intermetallic MoIr2Co (space group Cmcm, no. 63), point defect Rh_Co, substitution level 1/8 by PET-OMat-S (machine-learned potential) → energy of substitution -0.21 eV
ordered Mg0.5Cd0.5S0.75Se0.25 (space group P3m1, no. 156), point defect In_Cd (next to 1 S and 3 Se), substitution level 1/8 by MACE-MPA-0 (machine-learned potential) → energy of substitution 0.30 eV
tantalum diboride (space group P-3m1, no. 164), point defect Ba_Ta, substitution level 1/18 by MACE-MPA-0 (machine-learned potential) → energy of substitution 7.65 eV
HgZn4Te5 (space group I-4m2), S substituting for Te (site 1 of 3), 1 in 25 by PET-OMat-S+D3(BJ) (machine-learned potential) → energy of substitution -0.64 eV
YRhAu2 (space group P4/mmm), Hf substituting for Y, 1 in 8 by r2SCAN → energy of substitution 0.72 eV
scandium gallium oxide Sc3GaO (space group P6_3/mmc, no. 194), point defect Sn_Ga, substitution level 1/6 by PET-OMAD-S (machine-learned potential) → energy of substitution -0.41 eV
ordered Cs0.5Rb0.5CdP (space group P-3m1, no. 164), point defect Ge_P, substitution level 1/8 by HSE06 → energy of substitution 1.64 eV
Al5Sb3Te3 (space group Pm), Br substituting for Te (2-fold site), 1 in 9 by HSE06 (remark: doubtful: it includes the strain energy of another functional's geometry) → energy of substitution 0.40 eV
Np (space group P4/nmm), Y substituting for Np (site 2 of 2), 1 in 32 by MACE-MPA-0 (machine-learned potential) → energy of substitution 1.84 eV
L12 FePd3 (space group Pm-3m, no. 221), point defect Al_Fe, substitution level 1/8 by MS-PBEl (remark: doubtful: it includes the strain energy of another functional's geometry) → energy of substitution -2.01 eV
gupeiite (triiron silicide), point defect Au_Si, substitution level 1/8 by optPBE-vdW (remark: doubtful: it includes the strain energy of another functional's geometry) → energy of substitution 2.54 eV
intermetallic YSc4Pd5 (space group P4/mmm, no. 123), point defect Au_Pd (site 2 of 3), substitution level 1/20 by PET-OMat-S (machine-learned potential) → energy of substitution 0.12 eV
In2Ga3P2Sb3 (space group Cm), Mg substituting for In (next to 2 P and 2 Sb), 1 in 6 by HSE06 (remark: doubtful: it includes the strain energy of another functional's geometry) → energy of substitution 0.00 eV
L12 PdCu3 (space group Pm-3m), Ge substituting for Pd, 1 in 8 by WC (remark: doubtful: it includes the strain energy of another functional's geometry) → energy of substitution 0.00 eV
ordered Ga0.5Al0.5P0.5Sb0.5 (space group P-4m2, no. 115), point defect Si_P (next to 4 Al), substitution level 1/8 by LAK (remark: doubtful: it includes the strain energy of another functional's geometry) → energy of substitution 1.99 eV
sodium silver thallium fluoride Na2AgTlF6 (space group R3, no. 146), point defect Sn_Tl, substitution level 1/4 by HSE06 (remark: doubtful: it includes the strain energy of another functional's geometry) → energy of substitution -2.16 eV
intermetallic NbMo5PtAg (space group Pmm2, no. 25), point defect In_Ag, substitution level 1/4 by r2SCAN+SOC (remark: doubtful: it includes the strain energy of another functional's geometry) → energy of substitution -1.05 eV
ordered In0.2Al0.8P0.6Sb0.4 (space group R3m, no. 160), point defect Sn_In, substitution level 1/4 by vdW-DF2 → energy of substitution 0.96 eV
sodium platinum oxide NaPt3O4 (space group Pm-3n, no. 223), point defect C_O, substitution level 1/16 by MS-PBEl (remark: doubtful: it includes the strain energy of another functional's geometry) → energy of substitution 2.33 eV
Mg2ZrO4 (space group I41/amd), Au substituting for Mg, 1 in 8 by PBEsol → energy of substitution 7.37 eV
Nb4InC2P (space group P-6m2, no. 187), point defect S_P, substitution level 1/4 by HSE06 → energy of substitution -0.05 eV
Sc3GaCN (space group P-3m1), Zn substituting for Ga, 1 in 6 by SevenNet-l3i5 (machine-learned potential) → energy of substitution 0.31 eV
silver copper titanium sulfide AgCu2TiS4 (space group I-42m, no. 121), point defect Br_S, substitution level 1/16 by HSE06 → energy of substitution -1.24 eV
intermetallic CoPdNi6 (space group Cmmm, no. 65), point defect Cu_Ni (site 3 of 3), substitution level 1/24 by r2SCAN → energy of substitution 0.24 eV